Calculated properties

According to r2SCAN + transition-state theory, oxygen vacancy in amorphous Ga–Zn–O (Ga:Zn = 5:1) (174-atom sample no. 5) (remark: a learned potential made the glass; not checked against measurements; corrected for the glass's own relaxation) has an E_a from an Arrhenius fit of the defect diffusivity over 100–400 °C, charge state +2 of 1.34 eV and a common logarithm of the pre-exponential diffusion constant D₀ in cm² s⁻¹, charge state +2, 100 to 400 °C of -2.0.
According to r2SCAN, the calcium-hydrogen pair (Ca_La–H_i) in rhombohedral AlLaO3 (R-3c, No. 167) (in its lowest form at each charge) (remark: rough, as the host's stress is far from linear; the pair may not be bound; not checked against measurements) has a linear pressure coefficient of ε(0/-2) − E_VBM of 11 meV/GPa and a rate of change with pressure of E_C − E_T for the (0/-2) level of -17 meV/GPa.
At the r2SCAN ΔSCF on r2SCAN+rVV10 geometries level, an N atom (in C10H24N3W; bonded to 2 C and W, and to Al of the surface) of reacted W(NtBu)2(NMe2)2 (split into C10H24N3W (on Al and N) and C2H6N (on Al)) on bare AlN(10-10) (coverage 0.59 per nm²) (remark: not checked against measurements; other products may be lower) shows a N 1s XPS binding-energy shift relative to the N with 2 C neighbours and one W neighbour in gas-phase W(NtBu)2(NMe2)2 of 0.62 eV, an initial-state part of the N 1s shift (relative to N bonded to 2 C and W in gaseous W(NtBu)2(NMe2)2) of 1.51 eV and a final-state (screening) part of the N 1s shift (relative to N bonded to 2 C and W in gaseous W(NtBu)2(NMe2)2) of -0.89 eV.
According to optB88-vdW//rev-vdW-DF2, F elimination from adsorbed IrF6 to adsorbed IrF5 on Si-terminated IrSi(011) (lattice axes b < a < c) carrying 7.6 preadsorbed Si/nm² (1.57 nm² cell) (remark: the same calculation in rev-vdW-DF2 missed its lab check on clean surfaces' barriers; the surface itself rearranges; an adsorbed state may be short-lived; it may split as it lands; further bonds break past the saddle) has a barrier height from the adsorbed reactant to the transition state of 0.08 eV.
According to r2SCAN, a Ga atom (bonded to 4 O; 2.89 Å from the defect) at interstitial H (charge -1; as H on metal; nearest metals Ga at 1.6 Å, In at 1.9 Å, Ga at 2.9 Å, In at 3.3 Å and Ga at 3.4 Å) in a-In–Ga–Zn–O with cation ratio In:Ga:Zn = 2:3:1 (remark: such values missed their lab check; a learned potential made the glass; usually not the lowest form at this charge; includes a lasting rearrangement of the glass) has a ⁷¹Ga NMR quadrupolar coupling parameter C_Q of 15.9 MHz and a η (EFG) of 0.44.
At the RPBE level, a single Fe adatom on bare ZrN(100) (remark: the same calculation in r2SCAN+rVV10 missed its lab check on metal adatoms; the program warned about an electronic state) shows an E_ads (vs. isolated atom, negative = bound) of -2.345 eV.
According to PBE0-D3(BJ)//ωB97X-D3(BJ), the gas-phase reaction RuCp2 + Si(NH2)(OSiH3)3 → Ru(NH2)Cp + Si(OSiH3)3(cyclo[CHCHCHCHCH]) (second reactant: a molecular model of an amino group on oxide; surface modeled: silicon oxynitride) (remark: not checked against measurements; another of the model's groups binds in the highest saddle, which may lie too low) has a 298 K enthalpy of the transition structure for elementary step 1 of 2 on the singlet PES relative to infinitely separated reactants of 209.3 kJ/mol.
At the r2SCAN+rVV10 level, the etch step (*Ge)SiH2F + HCl(g) → *GeH + SiH2ClF(g) (HCl breaking the last Si-Ge back bond) on Ge(111) with a monolayer of H (one on each outermost Ge atom) (1.25 nm² cell) (remark: this method missed its lab check on barriers) shows a reaction barrier measured from the adsorbed initial state of 1.11 eV, a relative TS energy (separated reactants = 0) of 0.89 eV, a ΔE‡_rev (adsorbed products → TS) of 1.77 eV and an effective activation energy E_a,eff (largest rise from any state to any subsequent state, desorption included) of 1.11 eV.
At the r2SCAN level, a Zn atom (bonded to 4 O; 3.11 Å from the defect) at an O vacancy holding one H (charge -1; as H on metal; the missing O was bonded to 3 In and 1 Zn; nearest metals In at 1.8 Å, In at 2.1 Å, Zn at 2.2 Å, In at 2.3 Å and Ga at 3.2 Å) in amorphous In-Ga-Zn oxide (In:Ga:Zn = 2:1:1) (remark: such values missed their lab check; a learned potential made the glass; it may ionize in a larger cell; metals trap two of the electrons, and in HSE06 such forms are almost never as stable as charge +1) shows a C_Q(⁶⁷Zn) of -13.4 MHz and a η (EFG) of 0.77.
According to r2SCAN, Al on Si's site next to a vacancy of N in beta-Si3N4 (P63/m) (charge -1, Cs symmetry, atom: the defect's Al, with 3 N as neighbours) has a highest local vibrational mode (LVM) frequency with only this atom allowed to move of 477 cm⁻¹, a second-highest vibrational wavenumber from the single-atom partial Hessian (all other atoms frozen) of 413 cm⁻¹ and an Einstein-oscillator wavenumber ν̃_E for one atom vibrating along its axis of smallest force constant in an otherwise rigid lattice of 347 cm⁻¹.
At the r2SCAN+rVV10//rev-vdW-DF2 level, the decomposition of MoI4* to MoI3* + I* over silicon-terminated Mo3Si(110) with preadsorbed chlorine (7.4 atoms/nm²) (1.35 nm² cell) (remark: the same calculation in rev-vdW-DF2 missed its lab check on clean surfaces' barriers; the layer rearranges into a higher form than its reference, and a lower one may exist; any barrier to entering the layer is left out) shows a transition-state energy referenced to the vapour-phase reactant of -0.82 eV.
At the optB88-vdW on rev-vdW-DF2 geometries level, an ordered monolayer of the phosphonic acid C12H24F3O3P (R-PO(OH)2 → RPO3H* + H*, R = 12,12,12-trifluorododecyl, H* on a surface anion) on pristine (110) surface of rutile SnO2 (4.66 molecules per nm², 2 per cell) (remark: this kind of calculation missed its lab check; sensitive to the slab's thickness; such changes were mostly too negative; not every molecule is bonded to the surface) shows a work function change upon coating (vacuum level shift, no band bending) of -0.24 eV.
According to DD-r2SCAN, the germanium-lithium pair (Ge_Si–Li_i) in alpha-quartz O2Si (in its lowest form at each charge) (remark: not checked against measurements) has an E(1+/1-) - E_VBM of 7.24 eV, a linear pressure coefficient of ε(+1/-1) − E_VBM of 98 meV/GPa and a rate of change with pressure of E_C − E_T for the (+1/-1) level of 31 meV/GPa.
At the r2SCAN level, the vacancy-hydrogen pair (V_Cd–H_i) in CdTe (charge -1, atom: Cd with 4 Te at 2.79 to 2.87 Å, 4.5 Å from the defect) shows a ground-state q_Bader(Cd) of 0.59 e and a Bader charge difference Δq of Cd (defective minus pristine crystal) of -0.01 e.
According to r2SCAN+rVV10, the removal of one surface atom as SiI4(g) on 4H-SiC(0001), with one H on each top Si atom, after replacing 6.1 H per nm² by I (0.98 nm² cell) (remark: not checked against measurements; an upper bound; on the hexagonally stacked one of this polytype's two terraces) has an energy required for removal at the least strongly held site found, any ligands being taken from the surface of 7.44 eV.
At the r2SCAN level, a free-standing 1.25 nm thick (0001) film of Pd2Si (P-62m, No. 189) (7 atomic layers, both faces Pd/Si-terminated and cut 1.75 Å above the next Pd/Si layer, 300 K, current along [1-100]) (remark: not checked against measurements) shows a ballistic conductance per unit width for a Fermi level shift of -0.2 eV of 4.76 G₀/nm, a ballistic conductance per unit width for a Fermi level shift of -0.1 eV of 4.23 G₀/nm, a ballistic conductance per unit width for a Fermi level shift of +0.1 eV of 4.39 G₀/nm and a ballistic conductance per unit width for a Fermi level shift of +0.2 eV of 5.12 G₀/nm.
At the HSE06 ΔSCF on r2SCAN+rVV10 geometries level, an O atom (bonded to Mo, and to Si of the surface; O-Mo 1.89 Å, O-surface Si 1.68 Å) of intact adsorbed MoO2Cl2 on bare Si(100) in the p(2×2) buckled-dimer reconstruction (coverage 0.85 per nm²) (remark: not checked against measurements; at best metastable, as a reacted form is lower; less sure, as electrons probably drifted into a level that the hole pulls down) shows a chemical shift ΔE_b of the oxygen 1s binding energy relative to oxygen bonded to molybdenum in MoO2Cl2 vapour of -2.24 eV.
According to ωB97X-D3(BJ), the reactant complex of the gas-phase protolysis MoOCl3 + HCOOH → MoO(HCOO)Cl2 + HCl (doublet) has a H–Cl distance (bond formed in the reaction) of 2.03 Å and a MBO(H–Cl) for the bond formed during the reaction of 0.17.
At the PBEsol on rescaled r2SCAN geometries level, N trapped at a vacancy in Os (P63/mmc, No. 194) (N next to 3 Os, including the vacancy's formation, N taken from NH3 with release of H2) (remark: not checked against measurements) shows a solution energy E_sol excluding zero-point energy of 5.54 eV and a solution energy E_sol with r²SCAN ZPE of 5.13 eV.
At the HSE06 on r2SCAN+rVV10 geometries level, orthorhombic antipolar HfO2 (space group No. 61, Pbca) containing thulium on 6.25% of its cation sites and charge-balancing oxygen vacancies on 1.56% of its O sites (stress-free, one quasi-random Hf30Tm2O63 cell) (remark: not checked against measurements; 4f levels left out) shows a computed band-gap energy (counting any defect levels) of 5.44 eV.
At the transition-state theory on RPBE with r2SCAN+rVV10's prefactor level, a single Fe atom adsorbed at a close-packed step of Pt(100) (remark: the same calculation in r2SCAN+rVV10 missed its lab check on barriers) shows a per-path rate constant for interlayer hopping down the step at 25 °C of 2.3e-06 s⁻¹, a per-path rate constant for interlayer hopping down the step at 100 °C of 0.011 s⁻¹, a per-path rate constant for interlayer hopping down the step at 250 °C of 170 s⁻¹ and a per-path rate constant for interlayer hopping down the step at 400 °C of 35000 s⁻¹.
According to PBE0-D4//rev-vdW-DF2, solid Cr(C10H9)2 (C10H9 has SMILES Cc1cc2cccc[c-]2c1) (molecular crystal, space group P21/c, 2 formula units per primitive cell) (remark: the same calculation in rev-vdW-DF2 missed its lab check on differences between like compounds; melting and decomposition are ignored; this method overstates metal-organics' vapor pressures, on average over tenfold) has a log10 of the vapor pressure in Pa at 25 °C of -2.4, a log10 of the vapor pressure in Pa at 100 °C of 1.5, a log10 of the vapor pressure in Pa at 150 °C of 3.3, a log10 of the vapor pressure in Pa at 200 °C of 4.7 and a temperature at which the vapour pressure of the solid reaches 1 Torr of 390 K.
At the LAK on r2SCAN geometries level, a Ga atom (bonded to 5 O; to 6 O without the defect; 2.10 Å from the defect) at an O vacancy (charge 0; the missing O was bonded to 2 In and 2 Ga; nearest metals In at 1.8 Å, Ga at 2.1 Å, Ga at 2.1 Å, In at 2.6 Å and Ga at 3.3 Å) in amorphous In-Ga oxide (In:Ga = 1:2) (remark: such values missed their lab check; a learned potential made the glass) shows a ⁷¹Ga NMR quadrupolar coupling parameter C_Q of -20.5 MHz.
At the rev-vdW-DF2 level, Si2H6/NbSi2(10-12) (Si termination, CH3O precoverage 7.8 nm⁻²) (1.53 nm² cell) (remark: the surface itself rearranges; an adsorbed state may be short-lived; it may split as it lands) shows a longest Si-H bond length in the adsorbate of 1.50 Å and an intra-adsorbate Si–Si bond length of 2.35 Å.
At the DD-PBE0 on HSE06 geometries level, the oxygen-tellurium pair (O_P–Te_P) in GaP (charge +1, spin 1/2, about C1 symmetry, nucleus: Te with 4 Ga at 2.63 to 2.67 Å, part of the defect, 4.43 Å from the atom with the most spin) (remark: this charge is never the stable one; the isotropic part lacks core polarization) shows an A_iso(¹²⁵Te) of -0.87 MHz and an anisotropic ¹²⁵Te hyperfine constant b (A∥ = a + 2b) of -9.27 MHz.
At the r2SCAN+rVV10 level, an N atom (in C12H29N3Ta; bonded to C and Ta, and to Zr of the surface) of reacted Ta(NtBu)(NEt2)3 (split into C12H29N3Ta (on O and Zr) and C4H10N (on Zr)) on clean m-ZrO2(-111) (coverage 0.56 per nm²) (remark: other products may be lower) shows a r(N-C) of 1.46 Å, a r(N-Ta) of 1.85 Å, a r(N_ads–Zr_surf) of 2.54 Å and a vertical position with respect to the top non-H surface atom prior to adsorption of 1.7 Å.
According to r2SCAN+rVV10 with HSE06 band edges, a strontium-for-molybdenum substitution in 2H-MoSe2 (P63/mmc, No. 194) (remark: not converged with the cell's size) has a ZPL (h⁺ capture at q = -2) of 0.95 eV, a structural relaxation energy after a defect of charge -2 captures a hole of 0.09 eV, an avg. phonon energy (h⁺ capture at q = -2) of 14 meV, a lower bound on the HR factor for hole capture at charge -2 of 6.1, a classical NMP hole-capture barrier (initial charge state -2) of 2.11 eV and a full width at half maximum of the emission band at 300 K for hole capture at charge -2 of 0.16 eV.
At the HSE06 level, V_N + H near the Al2SiO5/GaN(0001) interface (1.5 Å into the GaN from interface 1, the Ga face, (0001), of GaN against Al2SiO5) (remark: one site in one model; the defect moves or rebonds away from this site; includes a wider rearrangement of the stack; the passivant doesn't stay bonded at the defect; its depth differs with its charge; not checked against measurements) shows a ΔE_rxn for passivation at E_F = (E_C + E_V)/2 of GaN (molecular H2 reservoir, negative = exothermic) of 0.42 eV.
According to DD-RSH-CAM, Bi on B's site in cubic BAs (F-43m) (remark: unreliable, as a larger cell changes the relaxation energy greatly) has a structural relaxation energy after a defect of charge 0 captures a hole of 0.24 eV and an avg. phonon energy (h⁺ capture at q = 0) of 28 meV.
At the HSE06 on r2SCAN geometries level, an O atom (bonded to 3 Ga; 3.03 Å from the defect) at an O vacancy with one H 3.5 Å away (charge -1; as H on metal; the missing O was bonded to 2 Ga and 1 Zn; the metals nearest to the vacant site are Ga at 1.3 Å, Ga at 1.8 Å, Zn at 2.1 Å, Ga at 3.2 Å and Ga at 3.5 Å) in amorphous Ga-Zn mixed oxide with a molar Ga-to-Zn ratio of 2:1 (remark: such values missed their lab check; a learned potential made the glass; metals trap two of the electrons) shows a C_Q (e²qQ/h) of ¹⁷O of 4.59 MHz.
According to r2SCAN+rVV10, the etch step *Y + *OH + HF(g) → *Y-F + H2O(g) (HF turning OH into H2O; once the site has reacted with 1 HF) on bare C-type (bixbyite) Y2O3(111) (1.94 nm² cell) (remark: charges from the smooth valence density) has a Bader charge Q_B (reacting O, TS) of -1.38 e, a Bader charge Q_B (reacting F, TS) of -0.82 e and a Bader charge Q_B (reacting H, TS) of 0.73 e.
According to RPBE at r2SCAN's lattice, the lanthanum-nitrogen pair (La_Hf–N_O) in polar orthorhombic HfO2 (Pca21, No. 29) (charge +2, at a 3-fold site of O, C1 symmetry, local vibrational mode: the only one, mainly a stretch of O-N) (remark: its lab check passed, but had no case like this) has a harmonic vibrational wavenumber of 907 cm⁻¹.